DFT results

formula & symmetry & system & method & remark & formation enthalpy [eV] \\
\hline
PdZr$_2$Sb$_3$ & P-4m2 & V$_{\mathrm{Sb}}^{0}$ center (5-fold site), pure-element reservoirs, 24-atom supercell & r2SCAN-L & doubtful: it includes the strain energy of another functional's geometry & 2.33 \\
Ga$_2$RhSc$_3$ & P4/mmm & Sc$_{\mathrm{Rh}}^{0}$ center, pure-element reservoirs, 24-atom supercell & PET-OMat-S (machine-learned potential) & doubtful: it relaxed to a cell whose proportions differ from the given one's by over 8% & 2.84 \\
Ge$_3$Si & Cm & Si$_{\mathrm{Ge}}^{0}$ center (site 5 of 12), 64-atom host supercell, Si-rich regime & SCAN & doubtful: it includes the strain energy of another functional's geometry & 0.08 \\
AgNi$_2$Te$_3$ & P-3m1 & Ag$_{\mathrm{Ni}}^{0}$ center (next to 6 Te), pure-element reservoirs, 36-atom supercell & DFT-PBEsol & - & 0.46 \\
InSrBa$_2$ & P4mm & Ba$_{\mathrm{In}}^{0}$ center, pure-element reservoirs, 32-atom supercell & DFT-PBEsol & - & 1.23 \\
AuAg & P-3m1 & neutral Au-on-Ag antisite, 36-atom cell, Au-rich & r2SCAN+D4 & doubtful: it includes the strain energy of another functional's geometry & -0.16 \\
BaScIrO6 & P312 & neutral Li interstitial, 27-atom cell, from the pure elements & DFT (LDA) & doubtful: it includes the strain energy of another functional's geometry & -3.24 \\
PrCa$_4$B$_3$O$_{10}$ & Cm & V$_{\mathrm{B}}^{0}$ center (site 1 of 2), pure-element reservoirs, 36-atom supercell & SevenNet-l3i5 (machine-learned potential) & - & 8.86 \\